| Compound | Symmetry | Functional | Ionization potential (IP) [eV] |
|---|---|---|---|
| (100) Y₇As₃Se₆ surface | C2/m, #12 | r²SCAN+rVV10 | 4.64 |
| (001) ZnLa₄O₄TeSe₂ surface | I4̄m2, #119 | DFT (r2SCAN) | 6.14 |